First-principles data

With DFT (LDA), we obtain for tetragonal AlZr2 [I4/mcm, No. 140] an E_f of -0.34 eV atom⁻¹.
With PBEsol+DMFT, we obtain for Pd8SnGe [C2/m] a highest long-lived on-site d-electron moment in the paramagnetic (PM) phase of 0.021 Bohr magnetons, a max. d-shell μ_inst of 0.684 Bohr magnetons and a quasiparticle mass enhancement 1/Z of 1.040.
Calculations on tetragonal Al2Cu2PtIrHf2 [P-4m2, No. 115] with DFT (r2SCAN) yield a density of states within about 0.2 eV of the Fermi energy of 0.469 states/eV per atom.
Calculations on tetragonal AgSrO2 [P4/mmm, No. 123] (uniaxially strained by +0.8% along [001]) with BEEF-vdW yield a lowest q = 0 optical phonon frequency ν_opt (minus sign if imaginary) of 64.85 cm^-1.
Calculations on cubic CdBe3S4 [P-43m, No. 215] with DFT (PBEsol) yield a maximum phonon frequency at Γ (simulation cell) of 563.9 cm^-1 and an excess enthalpy over a mechanical mixture of F-43m CdS and F-43m BeS of 98.84 meV per atom.
Calculations on orthorhombic InRbCsBr5 [Pmmm, No. 47] with SCAN (remark: doubtful) yield a directionally averaged hole effective mass (harmonic mean) of 1.299 mₑ.
Calculations on hexagonal MoP [P-6m2, No. 187] ((0001) plane strained biaxially by +1.5%, remaining dimensions unchanged) with WC yield a density of states within about 0.2 eV of the Fermi energy of 0.428 states/eV per atom, a mean carrier speed at the Fermi energy of 5.776 10⁵ m/s, a strain energy Es of 9.666 meV per atom and a mean biaxial stress (tension positive) of 6.774 GPa.
With DFT (r2SCAN), we obtain for trigonal Ti2ZrZn3N6 [P31m, No. 157] a volume of 11.2 Å³/atom.
With PET-OMat-S (machine-learned potential), we obtain for tetragonal In3AuAs2Te2 [P-4m2, No. 115] (pressurized to 6 GPa) a volume of 28.9 Å³/atom.
With PET-OMAD-S (machine-learned potential), we obtain for tetragonal RhVNb2 [P4/mmm, No. 123] (biaxial ε∥ = +3%, (001) plane) a lowest q = 0 optical phonon frequency ν_opt (minus sign if imaginary) of 105.8 cm^-1.
Calculations on hexagonal NiCoAs [P-62m, No. 189] with HSE12s yield a calculated electronic band gap of 0.00 eV.
Calculations on cubic InGaYLa [F-43m, No. 216] with r²SCAN+D3(BJ) yield a calculated electronic band gap of 0.00 eV.
Calculations on Sc4Al3GaO12 [P-1] with SevenNet-0 (machine-learned potential) yield an E_f of -3.13 eV atom⁻¹.
Calculations on FeGa2 [Fm-3m] with hybrid DFT (HSE06) (remark: not the ground state; doubtful) yield a density of states within about 0.4 eV of the Fermi energy of 0.552 states/eV per atom, a G_VRH of 42.53 GPa, a Hill Young's modulus EH of 114.6 GPa, a maximum phonon frequency at Γ (simulation cell) of 262.4 cm^-1, a Poisson's ratio (Hill) of 0.347 and a polycrystalline longitudinal sound velocity of 4.988 km s⁻¹.
Calculations on rhombohedral Sc4HgAs4Se [R3m, No. 160] (uniaxially strained by +3% along [11-20]) with revPBE0+SOC yield a calculated lowest direct bandgap of 2.790 eV.
Calculations on trigonal HfNbC [P3m1, No. 156] with PET-MAD-S 1.6 (machine-learned potential) (remark: without LO-TO splitting) yield a highest optical phonon frequency at Γ of 551 cm^-1.
With DFT (PBEsol), we obtain for MgZn5O6 [P-3m1] (-0.5% uniaxial strain along [0001]) (remark: doubtful) a relative permittivity εr (electronic contribution, averaged over directions) of 4.972 and a zero-frequency electronic refractive index (directional average) of 2.230.
Calculations on cubic HgAlSc2 [Fm-3m, No. 225] with DFT (LDA) yield a volume of 19.4 Å³/atom.
Calculations on triclinic In2Zn2MgSe6 [P1, No. 1] (biaxial ε∥ = -1%, (100) plane) with hybrid DFT (HSE06) (remark: without LO-TO splitting) yield a highest optical phonon frequency at Γ of 315 cm^-1.
With DFT (PBEsol), we obtain for hexagonal InTaS2 [P-6m2, No. 187] (under uniaxial strain of +2.4% in the [0001] direction, other dimensions fixed) a calculated electronic band gap of 0.00 eV.
Calculations on CdZn3S3Te [P3m1] (+1.5% uniaxial strain along [1-100]) with DFT (r2SCAN) yield a lowest q = 0 optical phonon frequency ν_opt (minus sign if imaginary) of 39.30 cm^-1.
With DFT (r2SCAN), we obtain for tetragonal Sc4N3 [I4/mmm, No. 139] an E_f of -1.86 eV atom⁻¹.
With rSCAN, we obtain for monoclinic Pb3S2Br2 [C2/m, No. 12] a directionally averaged hole effective mass (harmonic mean) of 0.389 mₑ.
With DFT (PBEsol), we obtain for orthorhombic PtSr2Ge [Amm2, No. 38] a B0 of 45 GPa.
Calculations on orthorhombic PbSi4C2Ge3 [Imm2, No. 44] with DFT (PBEsol) yield a volume of 17.9 Å³/atom.
Calculations on rhombohedral RuPdF6 [R-3, No. 148] (biaxial ε∥ = -0.5%, (0001) plane) with DFT (r2SCAN) yield a unit-cell edge length a of 5.005 Å, a unit-cell parameter c of 14.25 Å, a crystal density of 5.180 g cm⁻³, an avg. NN distance rNN of 1.954 Å, a shortest Pd–neighbor distance in the first coordination shell of 2.156 Å and a longest Pd–X distance (X = first-shell neighbor) of 2.156 Å.
With hybrid DFT (HSE06), we obtain for MoNi2 [Cmcm] an E_f of 0.09 eV atom⁻¹.
With DFT (r2SCAN), we obtain for trigonal ZnRa2F6 [P-3m1, No. 164] an E_f of -3.61 eV atom⁻¹.
With rVV10, we obtain for VMoNbS6 [Cm] (-2% biaxial strain in the (001) plane) a lowest q = 0 optical phonon frequency ν_opt (minus sign if imaginary) of 117.6 cm^-1.
With HISS, we obtain for monoclinic Al2CdBa2O6 [C2/m, No. 12] a lowest q = 0 optical phonon frequency ν_opt (minus sign if imaginary) of -34.47 cm^-1.
Calculations on CaZrN2 [R-3m] (at 1.5 GPa) with LC-ωPBE yield a calculated lowest direct bandgap of 7.256 eV.
With DFT (LDA), we obtain for orthorhombic Sn2Si2CGe3 [Amm2, No. 38] (under uniaxial strain of -4.5% in the [001] direction, other dimensions fixed) (remark: doubtful: the k-mesh, or the interpolation on it, may be too coarse) a density of states within about 0.2 eV of the Fermi energy of 0.148 states/eV per atom.